Computed values

| Formula | Space group | System | Method | Remark | Surface formation energy [J/m^2] |
|---|---|---|---|---|---|
| Ca$_{5}$Sb$_{3}$(10$\bar{1}$0) surface | P6$_{3}$/mcm | - | r2SCAN | - | 0.68 |
| ZrRuTe | F-43m | (331) surface | r²SCAN+rVV10 | may be polar | 1.82 |
| Mg2Ta2Mo3N8 | Cmcm | (112) surface | r2SCAN | - | 2.29 |
| B$_{3}$C$_{17}$(21$\bar{3}$1) surface | R$\bar{3}$ | - | r2SCAN | - | 2.47 |
| ordered InSb$_{0.25}$As$_{0.75}$(011) surface | P2$_{1}$/m | - | r²SCAN+rVV10 | - | 0.59 |
| HfBaP$_{2}$(10$\bar{1}$4) surface | R$\bar{3}$m | - | r2SCAN | - | 0.51 |
| Cu$_{3}$Ac(110) surface | Immm | - | r²SCAN+rVV10 | - | 1.15 |
| Ga$_{3}$Ni$_{2}$Sb(0001) surface | R3m | no spin | r2SCAN | - | 0.77 |